formula	space group	case	functional	remark	result
Al₄Ir₂NiRh	P4mm, #99	(001) in-plane biaxial strain of +2.25%	PBE	-	lattice constant a 3.052 Å; lattice constant c 11.61 Å; density 10.04 g/cm³; mean distance to the nearest neighbour 2.589 Å; shortest distance from Ir to its first shell of neighbours 2.620 Å; longest distance from Ir to its first shell of neighbours 3.052 Å
Cl₄CuGa	Cmmm, #65	at 6 GPa	PBEsol	doubtful	mean electron mass 0.33 electron masses
HoSb	Fm-3m	-	PBEsol	-	net moment 1.88 μB per atom
Ca3AsSb	Pm-3m	-1.2% uniaxial strain along [110]	PBE+D3(BJ)	-	energy relative to the unstrained cell 0.756 meV/atom; uniaxial stress, positive in tension -0.631 GPa